DFT results

C1 Si1 [P3m1], at 1.5 GPa
functional: PBE
volumetric strain: -0.689 %

O4 V1 W1 [Cmmm], spins ferromagnetic
functional: HSE06
theoretical bandgap: 0.00 eV